First-principles data

Crystal	Case	Theory	Remark	Quadrupole coupling C_Q of ⁷¹Ga [MHz]
amorphous InGaZnO₄ with a low mass density of 4.75 g cm⁻³	Ga atom (bonded to 4 O; 3.30 Å from the defect) at an O vacancy (charge +2; the missing O was bonded to 1 In, 1 Ga and 1 Zn; nearest metals Zn at 2.3 Å, In at 3.3 Å, Ga at 3.3 Å and In at 3.6 Å)	HSE06 on r2SCAN geometries	such values missed their lab check; a learned potential made the glass; the sign means little, as η is near 1	34.5